Simulation summary

crystal, symmetry, case, theory, remark, result
hexagonal Cu2S4Zn3, P6_3/mmc, -, r2SCAN+rVV10, -, theoretical density 4.69 g cm⁻³; energy relative to competing phases 178 meV atom⁻¹; atomization energy per atom 3.39 eV per atom; Fermi-level density of states 0.07 per eV per atom
monoclinic CrCuNi2O6, P2_1/m, -, r2SCAN+U, -, magnetic moment 0.1 μB/atom
monoclinic ordered Hg0.2Zn0.8Se, P2_1, -, r2SCAN+rVV10, -, E_f -0.7 eV per atom
monoclinic Al2CuSiTe6, P2/m, NSP calculation, r2SCAN+rVV10, -, E_f -0.3 eV per atom
orthorhombic BNiTa (0 2 1), Pmmn, NSP calculation, r2SCAN, -, surface formation energy 3.4 J m-2
monoclinic MoTe5Ti2V, C2/m, -, r2SCAN+rVV10, -, E_f -0.6 eV per atom
monoclinic AuNbSbTe4, C2/m, -, r2SCAN+rVV10, -, volume per atom 29 Å³/atom
tetragonal CuIrMn2Pd2, P-4m2, -, r2SCAN, the magnetic order is undecided, maximum on-site magnetic moment 3.83 Bohr magnetons; saturation magnetisation μ_0M_s 0.00 T; abs((N_↑ − N_↓)/(N_↑ + N_↓)) at E_F 0.00 %; energy by which FM order is favored over the best competing order -219.3 meV per magnetic atom